First-principles data

| Compound | Symmetry | System | Method | Remark | Total spin magnetic moment of the cell [μB] | Highest spin moment of any atom [μB] |
|---|---|---|---|---|---|---|
| chalcopyrite ZnSnAs2 | I-42d | Mn substituting for Sn, 1 in 10 | PBEsol | - | 3 | 3.087 |
| In2SeS | P-6m2 | P_Se defect, 25% P | r2SCAN+rVV10 | doubtful | 0.081 | 0.029 |